Simulation summary

DD-PBE0 on HSE06 geometries predicts that a Pt atom occupying a Zn lattice site in ZnO (zinc(II) oxide) (charge -1, spin 1/2, about Cs symmetry, nucleus: Pt with 3 O at 2.04 to 2.29 Å and 2 Zn at 2.67 to 2.68 Å, part of the defect and with the most spin) (remark: transition-metal guests' couplings missed their lab check; the orbital term is left out, and may be large) has an axial hyperfine parameter b for platinum-195 (defined by A∥ = a + 2b) of -186 MHz. HSE06 gives Pt on a lattice site in Ge (germanium) (at the measured lattice, charge +1, spin 1/2, about C3v symmetry, nucleus: Pt with 4 Ge at 2.41 Å, part of the defect and with the most spin) (remark: transition-metal guests' couplings missed their lab check; sensitive to the k-mesh; rough, as it's sensitive to the k-mesh; the orbital term is left out, and may be large) an axial hyperfine parameter b for platinum-195 (defined by A∥ = a + 2b) of 256 MHz. PBEsol on HSE06 geometries gives Pt on Sn's site in rutile SnO2 (P42/mnm) (charge +1, spin 1/2, about D2h symmetry, nucleus: Pt with 6 O at 1.94 to 2.00 Å, part of the defect and with the most spin) (remark: transition-metal guests' couplings missed their lab check; the orbital term is left out, and may be large) an axial hyperfine parameter b for platinum-195 (defined by A∥ = a + 2b) of -178 MHz.